According to PBEsol+SOC, NbPSe (space group #129) (at the lattice parameters of UPSe) has a density of states within about 0.2 eV of the Fermi energy of 0.699 states/eV per atom.
According to OFR2, Sc2Pb (space group #129) has a density of states within about 0.2 eV of the Fermi energy of 0.661 states/eV per atom.
At the DFT-PBEsol level, CaRh2O6 (space group #162) (at the lattice parameters of SrRh2O6) shows a density of states within about 0.2 eV of the Fermi energy of 0.821 states/eV per atom, a degree of spin polarisation around EF of 38.64 % and a highest spin magnetic moment among all atomic sites of 0.465 Bohr magnetons.
At the DFT-PBEsol level, Zn3SiO (space group #74) shows a density of states within about 0.2 eV of the Fermi energy of 0.214 states/eV per atom.